DFT results

At the RPBE//rev-vdW-DF2 level, the reaction Mo(PhEt)2* + O* → Mo(cyclo[C(CHCH3)CHCHCHCHCH])(PhEt)* + OH* on Mo(110) precovered with 4.6 O per nm² (1.75 nm² cell, PhEt: ethylbenzene) (remark: the clean surface's cell may differ in width) shows a change in transition-state energy from the clean surface, with both energies relative to the gas of 1.00 eV.
According to r²SCAN+rVV10//rev-vdW-DF2, the reaction Ru(C2H5)Cp(CO)2* → Ru(C2H5)(CO)2* + (Cp)* on Ru(0001) precovered with 7.5 NH per nm² (1.59 nm² cell) (remark: the same calculation in rev-vdW-DF2 missed its lab check on clean surfaces' barriers; the clean surface's value is doubtful; it binds differently on the clean surface) has a change in transition-state energy from the clean surface, with both energies relative to the gas of 2.29 eV.
According to RPBE//rev-vdW-DF2, the reaction Ir(EtCp)(cod)* + O* → Ir(cod)* + cyclo[C(CH2CH3)(O)CHCHCHCH]* on Ir(111) precovered with 5.0 O per nm² (1.61 nm² cell, cod: 1,5-cyclooctadiene) (remark: only an estimate, as no saddle converged; the clean surface's cell may differ in width; DFT didn't follow the whole path; the clean surface's value is doubtful) has a change in transition-state energy from the clean surface, with both energies relative to the gas of 1.66 eV.
At the optB88-vdW//rev-vdW-DF2 level, the reaction RhCp(CO)2* → Rh(CO)2* + (Cp)* on Rh(111) precovered with 1.9 (Cp) per nm² (1.57 nm² cell) (remark: the same calculation in rev-vdW-DF2 missed its lab check on clean surfaces' barriers; DFT didn't follow the whole path; the clean surface's value is doubtful; it binds differently on the clean surface) shows a change in transition-state energy from the clean surface, with both energies relative to the gas of 0.56 eV.